Simulation summary

- As substituting for Si at the Σ19 (331)[1-10] symmetric tilt grain boundary in diamond-cubic Si, most stable site, charge +1, one solute atom per 0.97 nm²: DFT-r2SCAN (remark: no finite-size charge correction) distance from the As solute to the nearest Si atom 2.35 angstrom, Voronoi polyhedral volume of the As solute atom 20.2 Å^3